{"formula": "4H-silicon carbide", "case": "(Ti_Si + V_Si) complex, 4H polytype, charge -3, spin 1/2, on the hexagonal site of Si and the quasi-cubic site of Si, about C1 symmetry, nucleus: C with 3 Si at 1.83 Å, with the most spin", "xc": "r2SCAN on HSE06 geometries", "remark": "in a test radical the isotropic part was over 25% off the all-electron value", "isotropic ¹³C hyperfine coupling a [MHz]": 168, "axial ¹³C hyperfine coupling b (A∥ = a + 2b) [MHz]": 60.7}